DFT results

formula	space group	system	method	relative energy vs. the Pa-3 polymorph [meV atom⁻¹]
CO2	P42/mnm	started as P41212	r2SCAN+D3(BJ)	8.81
fluorite-type SiO2	Fm-3m, #225	-	RPA@r2SCAN	804.7